Calculated properties

MgCdHg4Te6 (P3m1), under biaxial strain of +0.5% in the (0001) plane by r2SCAN meta-GGA (remark: doubtful: the gap is so narrow that the bands may be crossed or inverted) => calculated band gap 0.03 eV